Simulation summary

Formula, Case, Functional, Remark, Result
alpha-alumina, "magnesium-hydrogen pair (Mg_Al–H_i), net spin 2 μB at charge +2 and 1 μB at charge +1", HSE06, it has rearranged away from the named sites; one charge is never the lowest (negative U), total mass-weighted distortion ΔQ (+2/+1) 1.59 amu^½ Å; maximum atomic displacement between charge states +2 and +1 0.16 Å
amorphous InGaZnO_x (In/Ga/Zn molar ratio 2/1/1), "O atom (bonded to 3 In and 1 Zn; 3.27 Å from the defect) at an O vacancy with one H 2.9 Å away (charge -1; as H on metal; the missing O was bonded to 2 In, 1 Ga and 1 Zn; the metals nearest to the vacant site are Ga at 1.6 Å, In at 1.9 Å, Zn at 2.3 Å, In at 2.3 Å and Zn at 3.0 Å)", LAK on r2SCAN geometries, "such values missed their lab check; a learned potential made the glass; it may ionize in a larger cell; metals trap two of the electrons, and in HSE06 such forms are almost never as stable as charge +1", ¹⁷O QCC (C_Q) 0.92 MHz
dissociation of adsorbed SiHI3 into adsorbed SiHI2 and I on Si/Ti-terminated C54 TiSi2(131) (a < b < c setting), -, harmonic transition-state theory on r2SCAN+rVV10//rev-vdW-DF2, the same calculation in rev-vdW-DF2 missed its lab check on barriers; it probably has a faster way to split; further bonds break past the saddle, "log10 of the forward rate constant in s⁻¹ at 200 °C 12.0; log10 of the forward rate constant in s⁻¹ at 300 °C 12.2; log10 of the forward rate constant in s⁻¹ at 400 °C 12.2; lg(k_rev/s⁻¹) at 300 °C, site-normalised, unit coverages 2.3; log10 of the fraction of gas-phase collisions with the surface that lead to reaction at 300 °C 0.0"
monoclinic HfO2(001) between Ti3AlC(001) electrodes, Hf atom (bonded to 1 H at 2.01 Å and 5 O at 2.04 to 2.37 Å; bonded to the added H; 2.9 Å into the monoclinic HfO2(001) from the electrode's outer plane) at H on O's site (1.6 Å into the monoclinic HfO2(001) from the electrode's outer plane) in a stack, r2SCAN, one small model of the interface; the stack's own moments are left out, "Hf Bader charge (ground state) 2.18 e; electron accumulation on the atom upon its core ionization, counted over bands within approx. 1 eV of the Fermi level 0.83"